{"formula": "free-standing HfO2 slab (parent phase: polar orthorhombic Pca21, orientation: (011), cation layers: 5)", "case": "bare slab, polar direction along c", "xc": "r2SCAN+rVV10", "remark": "not checked against measurements", "mean QTAIM charge of the cations in cation plane 1 from the surface at the positive end of the polarization [e]": 2.57, "mean QTAIM charge of the cations in cation plane 2 from the surface at the positive end of the polarization [e]": 2.66, "mean QTAIM charge of the cations in cation plane 3 from the surface at the positive end of the polarization [e]": 2.64, "mean QTAIM charge of the cations in cation plane 4 from the surface at the positive end of the polarization [e]": 2.65, "mean QTAIM charge of the cations in cation plane 5 from the surface at the positive end of the polarization [e]": 2.61}
{"formula": "M-phase (P21/c) ZrO2 (101) film with 12 layers of metal ions and vacuum on both sides", "case": "pristine surface", "xc": "r2SCAN+rVV10", "remark": "not checked against measurements", "layer-averaged cation Bader charge (cation layer 1 from the surface, mean of top and bottom) [e]": 2.57, "layer-averaged cation Bader charge (cation layer 2 from the surface, mean of top and bottom) [e]": 2.66, "layer-averaged cation Bader charge (cation layer 3 from the surface, mean of top and bottom) [e]": 2.67, "layer-averaged cation Bader charge (cation layer 4 from the surface, mean of top and bottom) [e]": 2.67, "layer-averaged cation Bader charge (cation layer 5 from the surface, mean of top and bottom) [e]": 2.67, "layer-averaged cation Bader charge (cation layer 6 from the surface, mean of top and bottom) [e]": 2.67}
{"formula": "free-standing Hf0.5Zr0.5O2 slab (parent phase: polar orthorhombic Pca21, orientation: (100), cation layers: 6)", "case": "polar axis along c, alternating Hf and Zr planes, 1 H2O adsorbed per 26 Å² surface cell on each side", "xc": "r2SCAN+rVV10", "remark": "not checked against measurements", "mean QTAIM charge of the cations in cation plane 1 from the surface at the positive end of the polarization [e]": 2.65, "mean QTAIM charge of the cations in cation plane 2 from the surface at the positive end of the polarization [e]": 2.67, "mean QTAIM charge of the cations in cation plane 3 from the surface at the positive end of the polarization [e]": 2.67, "mean QTAIM charge of the cations in cation plane 4 from the surface at the positive end of the polarization [e]": 2.67, "mean QTAIM charge of the cations in cation plane 5 from the surface at the positive end of the polarization [e]": 2.67, "mean QTAIM charge of the cations in cation plane 6 from the surface at the positive end of the polarization [e]": 2.65}